With rVV10, we obtain for a magnesium-for-tantalum substitution ($\mathrm{Mg_{Ta}}$) in 2H-tantalum disulfide (1 in 8) a substitution energy of 1.81 eV.